Calculated properties

r²SCAN predicts that Ag3Cu4F12 [I4mm, no. 107] (remark: the magnetic order is undecided) has a total magnetic moment per atom of 0.03 μB per atom.
r²SCAN predicts that YbB2C2 [P4/mbm] has a total magnetic moment per atom of 0.07 μB per atom.
r²SCAN gives GdNiGa [P-62m, no. 189] a largest local moment of 7.10 μ_B, a μ_0M of 1.61 T, a spin polarization ratio at the Fermi energy (absolute value) of 1 % and an energy gain of the FM state over the most stable alternative spin configuration of 1 meV per magnetic atom.
r²SCAN gives CsZnBrCl3 [P1, no. 1] an E_form of -1.48 eV per atom.